Simulation summary

DFT-r2SCAN predicts that Ge substituting for Ru at the Σ3 (111)[1-10] symmetric tilt grain boundary in CsCl-type RuAl (most stable site, one solute atom per 0.62 nm²) has a shortest Ge-Ru distance from the solute of 2.38 Å, a shortest Ge-Al distance from the solute of 2.56 Å, a q_Bader of the Ge solute of -0.75 e and a Voronoi atomic volume of segregated Ge of 13.9 Å^3.